Simulation summary

With HSE06 without dispersion (on r²SCAN+D4's structures), we obtain for Nb2O4(TeO3) (C2) (scheme: MBD-FI, parts: layers) a HSE06 exfoliation energy without dispersion correction of 19.8 meV/Å².